First-principles data

Q: What does r2SCAN+D3(BJ) give for WHfS2Te2 [P-3m1, no. 164] (at 4.5 GPa)?
A: The lattice parameter a is 3.264 Å, the c-axis lattice parameter is 26.77 Å, the density ρ is 9.163 g/cm³, the mean nearest-neighbour (NN) spacing is 2.649 Å, the minimum first-shell distance around Hf is 2.877 Å and the distance from Hf to its farthest first-shell neighbor is 2.877 Å.

Task: estimate the hybrid DFT (HSE06) result for CdMgZn3O5 [P1, no. 1] (+2.4% strain along [010], no Poisson relaxation).
Answer: calculated VBM–CBM gap 2.38 eV

Task: estimate the DFT-PBEsol result for MoCo2Pt [I4/mmm] (at 7.5 GPa).
Answer: relative change in volume ΔV/V_0 -2.655 %

Q: What does hybrid DFT (HSE06) give for SbSO [I4/mmm, no. 139] (remark: doubtful)?
A: The calculated smallest direct gap is 1.349 eV.

Task: estimate the DFT (r2SCAN) result for CsLuCdSe3 [Cmcm, no. 63].
Answer: conduction-band effective mass 0.26 m_0

Task: estimate the DFT-PBEsol result for LiLa2RuO6 [P21/c, no. 14].
Answer: calculated VBM–CBM gap 0.19 eV

Q: What does HSE12s+SOC give for GaCdBi2 [Fm-3m, no. 225]?
A: The min. optical phonon freq. at Γ (imag. as negative) is 58.35 cm⁻¹.

Task: estimate the PBEsol+DMFT result for NbCo8 [I4/mmm, no. 139].
Answer: long-time d-shell moment in the paramagnet (maximum over sites) 0.617 μ_B, instantaneous d-shell moment (maximum over sites) 1.738 μ_B and effective mass enhancement 2.016